Q: What does PBEsol give for antipolar orthorhombic Pbca Hf$_{0.5}$Zr$_{0.5}$O$_{2}$ with an yttrium cation fraction of 12.5% and a compensating oxygen-vacancy concentration of 3.12% of O sites (clamped to the polar phase's (001) plane at 0% biaxial strain, in its own lowest orientation, one quasi-random Hf14Zr14Y4O62 cell) (remark: not checked against measurements)?
A: The film energy relative to the polar orthorhombic phase (Pca2_1) film is 0.2 meV per formula unit.

Q: What does HSE06 on r²SCAN+rVV10 geometries give for monoclinic ZrO$_{2}$, space group P21/c, anion-doped with nitrogen (3.12% of anion sites) and containing 1.56% compensating oxygen vacancies (clamped to the polar phase's (001) plane at +2% biaxial strain, in its own lowest orientation, Zr32O61N2 cell) (remark: not checked against measurements)?
A: The film energy relative to the polar orthorhombic phase (Pca2_1) film is -106.8 meV per formula unit.

Task: estimate the LDA result for tetragonal (P42/nmc) Hf0.5Zr0.5O2 with Ca on 6.25% of the cation sites and compensating vacancies on 3.12% of the O sites (clamped to the polar phase's (001) plane at -2% biaxial strain, in its own lowest orientation, one quasi-random Hf15Zr15Ca2O62 cell) (remark: the same calculation in r2SCAN+rVV10 missed its lab check; the tetragonal cell is distorted, and is tetragonal only on average).
Answer: film energy relative to the polar orthorhombic phase (Pca2_1) film -34.0 meV per formula unit

Q: What does r²SCAN+rVV10 give for La-substituted polar orthorhombic HfO$_{2}$ with La on 6.25% of cation sites and 1.56% of the O sites vacant to compensate it (clamped to the polar phase's (111) plane at +2% biaxial strain, in its own lowest orientation, one quasi-random Hf30La2O63 cell) (remark: not checked against measurements)?
A: The film energy relative to the polar orthorhombic phase (Pca2_1) film is 0.0 meV per formula unit.

Q: What does r²SCAN give for ZrO$_{2}$ with the monoclinic P21/c structure, Ga acceptors on 6.25% of the cation sublattice, O-site vacancies (1.56%) providing charge compensation (clamped to the polar phase's (001) plane at 0% biaxial strain, in its own lowest orientation, one quasi-random Zr30Ga2O63 cell) (remark: not checked against measurements)?
A: The film energy relative to the polar orthorhombic phase (Pca2_1) film is -32.7 meV per formula unit.

Task: estimate the PBEsol result for Gd-substituted polar orthorhombic HfO$_{2}$ with Gd on 12.5% of cation sites and 3.12% of the O sites vacant to compensate it (clamped to the polar phase's (111) plane at +2% biaxial strain, in its own lowest orientation, one quasi-random Hf28Gd4O62 cell) (remark: not checked against measurements).
Answer: film energy relative to the polar orthorhombic phase (Pca2_1) film 0.0 meV per formula unit

Task: estimate the HSE06 on r²SCAN+rVV10 geometries result for monoclinic (P21/c) Hf0.5Zr0.5O2 with N on 3.12% of the anion sites and compensating vacancies on 1.56% of the O sites (clamped to the polar phase's (111) plane at 0% biaxial strain, in its own lowest orientation, one quasi-random Hf16Zr16O61N2 cell) (remark: not checked against measurements; the monoclinic phase is strongly distorted).
Answer: film energy relative to the polar orthorhombic phase (Pca2_1) film 9.7 meV per formula unit

Q: What does HSE06 on r²SCAN+rVV10 geometries give for Ba-substituted polar orthorhombic Hf$_{0.5}$Zr$_{0.5}$O$_{2}$ with Ba on 3.12% of cation sites and 1.56% of the O sites vacant to compensate it (clamped to the polar phase's (111) plane at +1% biaxial strain, in its own lowest orientation, one quasi-random Zr16Hf15BaO63 cell) (remark: not checked against measurements)?
A: The film energy relative to the polar orthorhombic phase (Pca2_1) film is 0.0 meV per formula unit.

Task: estimate the LDA result for antipolar orthorhombic Pbca HfO$_{2}$ with a gadolinium cation fraction of 6.25% and a compensating oxygen-vacancy concentration of 1.56% of O sites (clamped to the polar phase's (001) plane at +3% biaxial strain, in its own lowest orientation, one quasi-random Hf30Gd2O63 cell) (remark: not checked against measurements).
Answer: film energy relative to the polar orthorhombic phase (Pca2_1) film -29.5 meV per formula unit

Task: estimate the HSE06 on r²SCAN+rVV10 geometries result for tetragonal (P42/nmc) Hf0.5Zr0.5O2 with Lu on 6.25% of the cation sites and compensating vacancies on 1.56% of the O sites (clamped to the polar phase's (001) plane at 0% biaxial strain, in its own lowest orientation, one quasi-random Hf15Zr15Lu2O63 cell) (remark: the same calculation in r2SCAN+rVV10 missed its lab check; the tetragonal cell is distorted, and is tetragonal only on average).
Answer: film energy relative to the polar orthorhombic phase (Pca2_1) film 32.5 meV per formula unit

Task: estimate the r²SCAN result for antipolar orthorhombic Pbca HfO$_{2}$ with an aluminum cation fraction of 12.5% and a compensating oxygen-vacancy concentration of 3.12% of O sites (clamped to the polar phase's (111) plane at -2% biaxial strain, in its own lowest orientation, one quasi-random Hf28Al4O62 cell) (remark: not checked against measurements; a more distorted form of the stress-free polar phase is lower).
Answer: film energy relative to the polar orthorhombic phase (Pca2_1) film -18.4 meV per formula unit

Q: What does PBEsol give for Sr-substituted polar orthorhombic HfO$_{2}$ with Sr on 6.25% of cation sites and 3.12% of the O sites vacant to compensate it (clamped to the polar phase's (111) plane at -2% biaxial strain, in its own lowest orientation, one quasi-random Hf30Sr2O62 cell) (remark: not checked against measurements)?
A: The film energy relative to the polar orthorhombic phase (Pca2_1) film is 0.0 meV per formula unit.

Task: estimate the r²SCAN+rVV10 result for P42/nmc tetragonal HfO$_{2}$, Nd on 6.25% of cation sites, compensating O vacancies on 1.56% of O sites (clamped to the polar phase's (001) plane at -2% biaxial strain, in its own lowest orientation, one quasi-random Hf30Nd2O63 cell) (remark: this method missed its lab check; the tetragonal cell is distorted, and is tetragonal only on average).
Answer: film energy relative to the polar orthorhombic phase (Pca2_1) film 36.3 meV per formula unit

Task: estimate the r²SCAN+rVV10 result for P42/nmc tetragonal Hf$_{0.5}$Zr$_{0.5}$O$_{2}$, Gd on 12.5% of cation sites, compensating O vacancies on 3.12% of O sites (clamped to the polar phase's (111) plane at 0% biaxial strain, in its own lowest orientation, one quasi-random Hf14Zr14Gd4O62 cell) (remark: this method missed its lab check; the tetragonal cell is distorted, and is tetragonal only on average; nearer to cubic than to tetragonal).
Answer: film energy relative to the polar orthorhombic phase (Pca2_1) film -22.3 meV per formula unit

Task: estimate the HSE06 on r²SCAN+rVV10 geometries result for HfO$_{2}$, tetragonal, S.G. P42/nmc, 12.5% of cation sites occupied by Ti (clamped to the polar phase's (001) plane at 0% biaxial strain, in its own lowest orientation, one quasi-random Hf28Ti4O64 cell) (remark: the same calculation in r2SCAN+rVV10 missed its lab check; the tetragonal cell is distorted, and is tetragonal only on average).
Answer: film energy relative to the polar orthorhombic phase (Pca2_1) film 26.0 meV per formula unit

Q: What does r²SCAN give for HfO$_{2}$ with the monoclinic P21/c structure, La acceptors on 12.5% of the cation sublattice, O-site vacancies (3.12%) providing charge compensation (clamped to the polar phase's (001) plane at -2% biaxial strain, in its own lowest orientation, one quasi-random Hf28La4O62 cell) (remark: not checked against measurements; the polar phase is strongly distorted)?
A: The film energy relative to the polar orthorhombic phase (Pca2_1) film is -2.2 meV per formula unit.

Task: estimate the PBEsol result for P42/nmc tetragonal ZrO$_{2}$, Ga on 12.5% of cation sites, compensating O vacancies on 3.12% of O sites (clamped to the polar phase's (111) plane at 0% biaxial strain, in its own lowest orientation, one quasi-random Zr28Ga4O62 cell) (remark: the same calculation in r2SCAN+rVV10 missed its lab check; the polar phase is strongly distorted; the tetragonal cell is distorted, and is tetragonal only on average).
Answer: film energy relative to the polar orthorhombic phase (Pca2_1) film -29.5 meV per formula unit

Q: What does LDA give for P21/c ZrO$_{2}$ (clamped to the polar phase's (101) plane at +3% biaxial strain, in its own lowest orientation) (remark: not checked against measurements)?
A: The film energy relative to the polar orthorhombic phase (Pca2_1) film is -55.7 meV per formula unit.

Q: What does HSE06 on r²SCAN+rVV10 geometries give for P42/nmc tetragonal ZrO$_{2}$, Y on 12.5% of cation sites, compensating O vacancies on 3.12% of O sites (clamped to the polar phase's (001) plane at 0% biaxial strain, in its own lowest orientation, one quasi-random Zr28Y4O62 cell) (remark: the same calculation in r2SCAN+rVV10 missed its lab check; a more distorted form of the stress-free polar phase is lower; the tetragonal cell is distorted, and is tetragonal only on average)?
A: The film energy relative to the polar orthorhombic phase (Pca2_1) film is -16.2 meV per formula unit.

Q: What does r²SCAN+rVV10 give for P21/c Hf$_{0.5}$Zr$_{0.5}$O$_{2}$ (clamped to the polar phase's (101) plane at -3% biaxial strain, in its own lowest orientation, one quasi-random Hf16Zr16O64 cell) (remark: not checked against measurements; the monoclinic phase is strongly distorted)?
A: The film energy relative to the polar orthorhombic phase (Pca2_1) film is -5.2 meV per formula unit.

Task: estimate the r²SCAN+rVV10 result for Ti-substituted Pbca ZrO$_{2}$ (antipolar orthorhombic), Ti/(all cations) = 12.5% (clamped to the polar phase's (001) plane at +2% biaxial strain, in its own lowest orientation, one quasi-random Zr28Ti4O64 cell) (remark: not checked against measurements).
Answer: film energy relative to the polar orthorhombic phase (Pca2_1) film 4.8 meV per formula unit

Task: estimate the PBEsol result for monoclinic (P21/c) ZrO2 with Er on 6.25% of the cation sites and compensating vacancies on 1.56% of the O sites (clamped to the polar phase's (001) plane at +2% biaxial strain, in its own lowest orientation, one quasi-random Zr30Er2O63 cell) (remark: not checked against measurements).
Answer: film energy relative to the polar orthorhombic phase (Pca2_1) film -75.3 meV per formula unit

Task: estimate the r²SCAN result for monoclinic HfO$_{2}$ (P21/c) alloyed with Y and Nb at 6.25% and 6.25% of the metal sites, respectively (clamped to the polar phase's (001) plane at +2% biaxial strain, in its own lowest orientation, one quasi-random Hf28Y2Nb2O64 cell) (remark: not checked against measurements).
Answer: film energy relative to the polar orthorhombic phase (Pca2_1) film -84.3 meV per formula unit